Simulation summary

We ran r2SCAN on a neutral v(Zr) center (14-fold site) in trigonal zirconium cobalt selenide Zr6CoSe2 [P31m] (calculated in a cell of 27 atoms) and found that its DOS within ~0.4 eV of E_F is 0.721 states/eV per atom.

When a W(V) center in tetragonal intermetallic ZrVRh6 [P4/mmm] (1 in every 4 substituted) is calculated with r²SCAN+SOC, the DOS within ~0.4 eV of E_F is 0.684 states/eV per atom.

When a neutral v(In) center (site 1 of 2) in tetragonal intermetallic Ag15In4Bi [P4/mmm] (calculated in a cell of 40 atoms) is calculated with PBEsol, the DOS within ~0.4 eV of E_F is 0.304 states/eV per atom.

When triclinic Zr7C2N5 [P-1] is calculated with optB88-vdW, the DOS within ~0.4 eV of E_F is 0.301 states/eV per atom.

We ran HSE06 on a neutral Pd vacancy (next to 2 Al, 2 Hf and 8 Pd) in HfPd8Al2 [Immm] (33-atom cell) and found that its DOS within ~0.4 eV of E_F is 0.255 states/eV per atom.

We ran PBEsol on trigonal strontium gold silicide SrAuSi [P-3m1] and found that its DOS within ~0.4 eV of E_F is 0.630 states/eV per atom.

When Nb2Mn3Rh [P63/mmc] is calculated with r²SCAN+SOC, the DOS within ~0.4 eV of E_F is 1.007 states/eV per atom.

We ran GAM on a neutral v(N) center (next to 6 Hf) in rhombohedral Ti2Hf3C2N3 [R-3m] (calculated in a cell of 40 atoms) and found that its DOS within ~0.4 eV of E_F is 0.314 states/eV per atom.

When a Sc(Hf) center in tetragonal intermetallic HfNiAl5 [P4/mmm] (1 in every 4 substituted) is calculated with r²SCAN+rVV10, the DOS within ~0.4 eV of E_F is 0.328 states/eV per atom.

When vanadium substituting for Ti in Heusler AlCu2Ti (25% V substitution) is calculated with GAM, the DOS within ~0.4 eV of E_F is 0.562 states/eV per atom, the spin polarization around the Fermi energy is 29.19 % and the highest spin moment of any atom is 2.014 Bohr magnetons.

When orthorhombic Sn3AlZn4SrBa [I212121] is calculated with r²SCAN+SOC (remark: doubtful), the DOS within ~0.4 eV of E_F is 0.224 states/eV per atom.

We ran rMS-RPBEl on monoclinic Pt3FeV2Ti6N3 [C2/m] (remark: doubtful: the average over energy may be far from the value at the Fermi level itself, and can even change the other way) and found that its DOS within ~0.4 eV of E_F is 0.625 states/eV per atom.

When MgScPd6 [P4/mmm] is calculated with r2SCAN, the DOS within ~0.4 eV of E_F is 0.774 states/eV per atom.

When B2 PdMn [Pm-3m] is calculated with r2SCAN, the DOS within ~0.4 eV of E_F is 0.474 states/eV per atom and the highest spin moment of any atom is 4.281 Bohr magnetons. Experimentally, PdMn (P4/mmm) has an ordered moment of 4.4 μB (for Mn, neutron diffraction).

We ran HSE06 on tetragonal intermetallic NbCrPt6 [P4/mmm] and found that its DOS within ~0.4 eV of E_F is 0.385 states/eV per atom, its spin polarization around the Fermi energy is 16.55 % and its highest spin moment of any atom is 3.582 Bohr magnetons.

We ran rVV10 on a neutral Se(Pt) center (site 1 of 5) in trigonal Pt5S4Se3Te3 [P3m1] (calculated in a cell of 45 atoms) (remark: doubtful: the average over energy may be far from the value at the Fermi level itself, and can even change the other way) and found that its DOS within ~0.4 eV of E_F is 0.315 states/eV per atom.

When Pt substituting for Ag (site 4 of 5) in Ag5Al7 [Pm] (1 in 10) is calculated with HSE06, the DOS within ~0.4 eV of E_F is 0.268 states/eV per atom.

We ran rev-vdW-DF2 on a Sc(Nb) center in D022 niobium trialuminide (20% Sc substitution) and found that its DOS within ~0.4 eV of E_F is 0.294 states/eV per atom.

We ran AM05 on tetragonal zirconium nickel germanide Zr4NiGe [I422] and found that its DOS within ~0.4 eV of E_F is 1.135 states/eV per atom.

When tetragonal Y2SiS [I41/amd] is calculated with vdW-DF2, the DOS within ~0.4 eV of E_F is 0.249 states/eV per atom.

When In6NSb2PAs2 [Cm] is calculated with MS-PBEl, the DOS within ~0.4 eV of E_F is 0.133 states/eV per atom.

When Sn substituting for Si (site 1 of 2) in Hf2MoPtSi2 [Pmc21] (1 in 8) is calculated with HSE06, the DOS within ~0.4 eV of E_F is 0.399 states/eV per atom.

When orthorhombic iridium ruthenium oxide IrRu3O8 [Immm] is calculated with r²SCAN+rVV10, the DOS within ~0.4 eV of E_F is 0.475 states/eV per atom and the enthalpy of mixing ΔH_mix from the P42/mnm end members RuO2 and IrO2 is -11.38 meV/atom.

When a neutral H(i) center in tetragonal intermetallic YPtZnAl2 [I4mm] (calculated in a cell of 25 atoms) is calculated with PBEsol, the DOS within ~0.4 eV of E_F is 0.471 states/eV per atom.

We ran PBEsol on a neutral Co(i) center in rhombohedral hafnium cobalt nickel silicide HfCoNiSi3 [R3m] (calculated in a cell of 24 atoms) and found that its DOS within ~0.4 eV of E_F is 0.397 states/eV per atom.

When trigonal potassium magnesium cobalt hydride K2MgCoH6 [P-3] is calculated with optB88-vdW, the DOS within ~0.4 eV of E_F is 0.287 states/eV per atom.

When orthorhombic nickel germanide is calculated with r²SCAN+rVV10, the DOS within ~0.4 eV of E_F is 0.303 states/eV per atom.

We ran HSE06 on a neutral Co(Zr) center in monoclinic scandium zirconium cobalt silicide ScZrCoSi2 [C2/m] (calculated in a cell of 30 atoms) and found that its DOS within ~0.4 eV of E_F is 0.352 states/eV per atom, its spin polarization around the Fermi energy is 8.83 %, its total spin magnetic moment of the cell is 6.68 Bohr magnetons and its highest spin moment of any atom is 2.071 Bohr magnetons.

We ran r2SCAN on Bi substituting for Si in β-ZrSi [Cmcm] (1 in 12) and found that its DOS within ~0.4 eV of E_F is 0.388 states/eV per atom.

We ran r²SCAN+D3(BJ) on a Ga(Ta) center (site 3 of 3) in 4H(a)-tantalum diselenide (1 in every 12 substituted) and found that its DOS within ~0.4 eV of E_F is 0.561 states/eV per atom.

When orthorhombic intermetallic Ti2CoPd [Cmmm] is calculated with r²SCAN+rVV10, the DOS within ~0.4 eV of E_F is 1.099 states/eV per atom.

When a neutral Mo vacancy (next to 12 Fe and 4 Mo) in ScMo3Fe8 [P3m1] (36-atom cell) is calculated with r2SCAN (remark: doubtful), the DOS within ~0.4 eV of E_F is 0.806 states/eV per atom, the spin polarization around the Fermi energy is 9.69 %, the total spin magnetic moment of the cell is 52.27 Bohr magnetons and the highest spin moment of any atom is 2.648 Bohr magnetons.